First-principles data

compound & functional & incremental adsorption energy per atom for the last O atoms [eV] & adsorption energy averaged over all adsorbed O atoms [eV] \\
\hline
O on Pd(111) exposed to 1 L O2 at 700 K & the mean of r²SCAN and BEEF-vdW & -1.41 & -1.42 \\
O on Re(0001) exposed to 1000 L O2 at 350 K & BEEF-vdW (VASP) & -2.70 & -3.16 \\
O on Rh(111) exposed to 1 L O2 at 300 K & PET-MAD (a learned potential) & -2.50 & -2.79 \\
O adsorbed on monolayer Pd on Au(111) after exposure to 1000 L of O2 at 350 K & the mean of r²SCAN and BEEF-vdW & -1.25 & -1.33 \\